According to HSE06 on r2SCAN geometries, an In atom (neighbours O at 2.04, 2.17, 2.28, 2.45 and 2.47 Å; nearest metal Zn at 2.80 Å; 2.12 Å from the defect) with the most spin in its sphere at an O vacancy holding one H (charge 0; as H on metal; the missing O was bonded to 1 In and 2 Zn; nearest metals Zn at 1.3 Å, Zn at 2.1 Å, In at 2.1 Å, Ga at 3.1 Å and Zn at 3.7 Å) in underdense amorphous InGaZnO4 of density 5.53 g/cm³ (remark: a learned potential made the glass; it may ionize in a larger cell; this form is never the stable one in HSE06) has a net s spin on the atom (in its PAW sphere) of 0.155 electrons, a net p spin on the atom (in its PAW sphere) of 0.061 electrons and a net d spin on the atom (in its PAW sphere) of 0.007 electrons.